DFT results

When an In atom (neighbours O at 2.02, 2.11, 2.14, 2.24 and 2.26 Å; nearest metal Zn at 3.11 Å; 3.12 Å from the defect) at an O vacancy holding two H (charge +1; as two H on metals; the missing O was bonded to 2 Ga and 2 Zn; nearest metals Ga at 1.8 Å, Zn at 2.1 Å, Ga at 2.7 Å, Zn at 3.0 Å and Zn at 3.6 Å) in a-InGaZnO4 (low density, 5.24 g/cc) is calculated with HSE06 on r2SCAN geometries (remark: a learned potential made the glass; the structure isn't a minimum in HSE06; this method's Ga and In couplings were 30 to 70% too small in two measured radicals; the isotropic part lacks core polarization; this form is never the stable one in HSE06), the isotropic hyperfine constant A_iso of ¹¹⁵In is -30.2 MHz, the ¹¹⁵In A-tensor principal value (smallest by absolute value) is -29.3 MHz, the principal ¹¹⁵In hyperfine coupling constant of intermediate magnitude is -30.1 MHz and the strongest principal hyperfine coupling to the indium-115 nucleus is -31.2 MHz.
We ran LAK on r2SCAN geometries on an In atom (neighbours O at 2.03, 2.08, 2.16, 2.19 and 2.21 Å; nearest metal Zn at 3.13 Å; 2.21 Å from the defect) at an O vacancy (charge +1; the missing O was bonded to 2 In, 1 Ga and 1 Zn; nearest metals Ga at 1.8 Å, In at 2.2 Å, In at 2.6 Å, Zn at 2.7 Å and Ga at 3.7 Å) in amorphous In-Ga-Zn oxide (In:Ga:Zn = 3:1:2) (remark: not checked against measurements; a learned potential made the glass; it may ionize in a larger cell; the isotropic part lacks core polarization; this form is never the stable one in HSE06) and found that its isotropic hyperfine constant A_iso of ¹¹⁵In is 39.0 MHz, its ¹¹⁵In A-tensor principal value (smallest by absolute value) is 31.0 MHz, its principal ¹¹⁵In hyperfine coupling constant of intermediate magnitude is 32.0 MHz and its strongest principal hyperfine coupling to the indium-115 nucleus is 54.0 MHz.
When an In atom (neighbours O at 2.10, 2.15, 2.20, 2.21, 2.21 and 2.31 Å; nearest metal Ga at 2.88 Å; 4.53 Å from the defect) at an O vacancy (charge +1; the missing O was bonded to 2 In and 1 Ga; nearest metals Ga at 1.6 Å, In at 2.5 Å, In at 2.6 Å, Zn at 2.9 Å and Ga at 2.9 Å) in amorphous In-Ga-Zn oxide (In:Ga:Zn = 2:3:1) is calculated with HSE06 on r2SCAN geometries (remark: not checked against measurements; a learned potential made the glass; this method's Ga and In couplings were 30 to 70% too small in two measured radicals; the isotropic part lacks core polarization; this form is never the stable one in HSE06), the isotropic hyperfine constant A_iso of ¹¹⁵In is 76.4 MHz, the ¹¹⁵In A-tensor principal value (smallest by absolute value) is 74.6 MHz, the principal ¹¹⁵In hyperfine coupling constant of intermediate magnitude is 74.8 MHz and the strongest principal hyperfine coupling to the indium-115 nucleus is 79.8 MHz.
When an In atom (neighbours O at 2.14, 2.16, 2.17, 2.18, 2.18 and 2.39 Å; nearest metal Ga at 3.02 Å; 5.08 Å from the defect) at an O vacancy (charge +1; the missing O was bonded to 3 In; nearest metals In at 1.7 Å, In at 2.2 Å, In at 2.3 Å, In at 3.2 Å and In at 3.6 Å) in amorphous 10:1:1 indium-gallium-zinc oxide is calculated with HSE06 on r2SCAN geometries (remark: not checked against measurements; a learned potential made the glass; this method's Ga and In couplings were 30 to 70% too small in two measured radicals; the isotropic part lacks core polarization; this form is never the stable one in HSE06), the isotropic hyperfine constant A_iso of ¹¹⁵In is 53.5 MHz, the ¹¹⁵In A-tensor principal value (smallest by absolute value) is 51.1 MHz, the principal ¹¹⁵In hyperfine coupling constant of intermediate magnitude is 51.5 MHz and the strongest principal hyperfine coupling to the indium-115 nucleus is 57.8 MHz.